Calculated properties

When BiSbSe2I2 in Pmc21 is calculated with DFT-LDA, the electron effective mass is 0.25 m_e.
When a sheet of 4H-CdI₂ (3-layer) is calculated with PBE+D3(BJ), the electron effective mass is 0.44 m_e.
When a sheet of Sn5ZnO6 in Pm (1 layer) is calculated with r2SCAN meta-GGA, the electron effective mass is 1.49 m_e.
We ran r2SCAN meta-GGA on Pb2ZrTiO6 in Amm2 (remark: doubtful) and found that its electron effective mass is 1.05 m_e.
We ran LDA (VWN) on a sheet of r-BN (4-layer) and found that its electron effective mass is 0.49 m_e.
We ran DFT (PBEsol) on ordered Cs₀.₅K₀.₅RbZrF₆ in P3m1 and found that its electron effective mass is 3.31 m_e.
When a sheet of Pb₅SnO₆ in Pm (2-layer) is calculated with rVV10, the electron effective mass is 0.46 m_e.
When BaSr3Al2Nb2O12 in I4mm is calculated with r2SCAN meta-GGA (remark: doubtful), the electron effective mass is 0.44 m_e.
We ran PBE+D3(BJ) on ordered MgI₁.₂₅Br₀.₇₅ in Cm (remark: doubtful) and found that its electron effective mass is 0.34 m_e.
When ordered Sn₀.₅Ge₀.₅TiO₄ in Pmmm is calculated with DFT (PBEsol), the electron effective mass is 0.52 m_e.
We ran DFT (PBEsol) on CsSrBrCl₂ in P4mm and found that its electron effective mass is 0.40 m_e.
We ran DFT (PBEsol) on LaLu₅ScAlO₁₂ in Cm and found that its electron effective mass is 0.43 m_e.
We ran DFT (PBE) on ZrSiC₂ in P6₃mc and found that its electron effective mass is 0.46 m_e.
When a sheet of α-GeSe (2-layer) is calculated with rVV10, the electron effective mass is 0.18 m_e.
We ran DFT (PBE) on ordered Al₀.₅In₁.₅O₃ in R3 and found that its electron effective mass is 0.19 m_e.
We ran rev-vdW-DF2 on a sheet of GeSb₂Se₂Te₂ in R3m (1 layer thick) and found that its electron effective mass is 0.13 m_e.
When Pb₃S₂Se in P3̄m1 is calculated with LAK (remark: doubtful), the electron effective mass is 0.19 m_e.
We ran PBE+D3(BJ) on a sheet of 1T-SnS₂ (1 layer thick) and found that its electron effective mass is 0.38 m_e.
When a sheet of 2H-WSSe (1 layer thick) is calculated with DFT (PBE) (remark: doubtful), the electron effective mass is 0.67 m_e.
When B₄PN₃ in Cm is calculated with DFT-LDA, the electron effective mass is 0.43 m_e.
We ran AM05 on ordered GaAl₀.₅In₀.₅O₃ in R3 and found that its electron effective mass is 0.26 m_e.
When GeSb₂SeTe₃ in R3m is calculated with r2SCAN+rVV10 (remark: doubtful), the electron effective mass is 0.15 m_e.
When ordered Ba₁.₂₅Sr₀.₇₅ZnS₃ in Pm is calculated with DFT (PBE), the electron effective mass is 0.49 m_e.
When Na3BSe2S in Cc is calculated with DFT-LDA, the electron effective mass is 1.21 m_e.